Simulation summary

scalar-relativistic Hartree-Fock gives an isolated pair of neutral Cl and Ni atoms (lowest electronic state found, relative to the separate atoms) (remark: not checked against measurements) a pair potential V(r) at r = 0.5 Å of 913.7 eV, a pair potential V(r) at r = 0.6 Å of 515.2 eV, a pair potential V(r) at r = 0.7 Å of 281.6 eV, a pair potential V(r) at r = 0.8 Å of 160.3 eV, a pair potential V(r) at r = 0.9 Å of 96.70 eV and a pair potential V(r) at r = 1 Å of 61.56 eV.
CCSD(T)//PBE0-D3(BJ) predicts that the gas-phase reaction InH2Me → InH + CH4 (remark: not checked against measurements) has a heat of reaction at 298 K (ΔH, negative if exothermic) of -33.8 kJ/mol.
LAK with a full core hole on r2SCAN geometries gives an O atom (neighbours In at 2.11 Å (which has 5 O), In at 2.26 Å (5 O), In at 2.26 Å (5 O), In at 2.62 Å (6 O); 2.75 Å from the defect) at an O vacancy (charge 0; the missing O was bonded to 3 In; nearest metals In at 1.5 Å, In at 2.0 Å, In at 2.3 Å, In at 3.4 Å and In at 3.6 Å) in amorphous In2O3 (convolved with a 1 eV broadening function, energies calibrated on the observed peak of ZnO) (remark: such values missed their lab check; a learned potential made the glass; it may ionize in a larger cell) an O K-edge onset energy (σ = 0.25 Mb) of 530.44 eV, a centroid energy of the O K-edge absorption spectrum between 528 and 548 eV of 537.72 eV, a 1st peak energy in O K-XANES (of 4 peaks) of 532.5 eV, an energy of the 2nd of 4 peaks in the O K-edge XANES of 535.3 eV, an E_peak (O K-edge absorption, peak 3 of 4) of 537.2 eV and an energy of the 4th of 4 peaks in the oxygen K-edge X-ray absorption spectrum of 544.4 eV.
RPBE//rev-vdW-DF2 gives the reaction Ni(Cp)* → Ni(cyclo[CCHCHCHCH])* + H* on Al/Ni-terminated NiAl(110) precovered with 1.8 Ni(Cp) per nm² (1.64 nm² surface supercell) an Ea from the adsorbed reactant of 2.01 eV and a reverse barrier height, Eb,rev, from products at infinite separation on the surface of 0.84 eV.
a collision-limit estimate on ωB97M(2)//PBE0-D3(BJ) gives the gas-phase reaction [MgPh2]2 → 2 MgPh2 (remark: not checked against measurements) a log10 of the upper limit to the high-pressure-limit rate constant (s⁻¹) at 200 °C of 3.7, a log10 of the upper limit to the high-pressure-limit rate constant (s⁻¹) at 300 °C of 6.6 and a log10 of the upper limit to the high-pressure-limit rate constant (s⁻¹) at 400 °C of 8.5.
DD-RSH-CAM gives Ta on Ga's site in GaAl7N8 (Cm) (an ordered alloy) a max. stable charge state q of 2 e and a lowest stable charge state of -1 e.
transition-state theory on rev-vdW-DF2//r2SCAN+rVV10 (no better than guessing on published processes) predicts that the initial uptake of (cyclopentadienyl)tris(dimethylamido)hafnium after the inhibitor methanesulfonic acid (100 Pa; a layer with a one-molecule gap in each cell wherever it stays) on Cu(111) (clean) vs. a-HfO2 (6.7 OH nm⁻²) (gas-phase precursor at a pressure of 10 Pa) (remark: this method missed its lab check on sticking probabilities; first steps on ideal surfaces, not a film's selectivity; one patch of a glass that a learned potential made; this approach missed its lab check on selectivity; uptake on Cu(111) is rough; uptake on HfO2 may be too low) has an orders of magnitude by which uptake on Cu(111) is faster than on HfO2 at 150 °C of 16.9.
HSE06 on r2SCAN geometries predicts that an O atom (bonded to 1 In and 2 Ga; 3.19 Å from the defect) at interstitial H (charge -1; as H on metal; nearest metals Zn at 1.7 Å, Zn at 1.8 Å, In at 2.1 Å, In at 3.1 Å and In at 3.3 Å) in amorphous mixed oxide of indium, gallium and zinc in the atomic proportions 2:1:1 (remark: such values missed their lab check; a learned potential made the glass; usually not the lowest form at this charge) has a ¹⁷O quadrupole coupling C_Q (eQV_zz/h) of 5.21 MHz.
r2SCAN + Landauer transport gives silicon at the symmetric [1-10] tilt boundary Σ3 (112) of fcc aluminum (replacing Al, 5.12 solute atoms per nm²) (remark: this method missed its lab check on pure metals' clean boundaries; the solute changed the boundary's structure; may not be converged) a RA_doped − RA_clean of -0.004 fΩ m², a RA product of 0.335 fΩ m², an electron reflection coefficient R (mean) of 32.2 % and a conductance per area from the Landauer formula of 0.9609 ×10¹⁵ S/m².
HSE06-D3(BJ)//r2SCAN+rVV10 predicts that the reaction OH* → O* + H* (decomposition of an adsorbed fragment; the group's H moves to a surface N atom that is three or more bonds from its site, and its O atom bonds to a surface Ga atom that is two bonds from its site) at two bonded surface atoms (Ga-OH and N-H) on otherwise unpassivated GaN(10-10) surface (surface cell area 1.32 nm²) (remark: r2SCAN+rVV10 missed its lab check on barriers) has an energy barrier of 1.57 eV and a ΔE‡_rev of 0.66 eV.
r2SCAN-D4//ωB97X-D3(BJ) predicts that the gas-phase dissociative ionization e⁻ + Si(iBu)Cl2 → Si(iBu)Cl + Cl⁺ + 2 e⁻ (remark: not checked against measurements) has a thermodynamic threshold (T = 0 K) of 16.75 eV.
r²SCAN predicts that Co at the Σ27 (115)[1-10] symmetric tilt grain boundary in fcc Cu (replacing Cu, 3.01 solute atoms per nm²) (remark: may depend on the cell's size; the solute's site lies off the boundary plane) has a d_min(Co-Co) of 2.53 Å, a shortest Co–Cu interatomic distance of 2.53 Å, a Bader charge on the cobalt solute of 0.18 e, a normal expansion relative to the clean grain boundary of 0.01 Å and a Co impurity moment of 1.88 Bohr magnetons.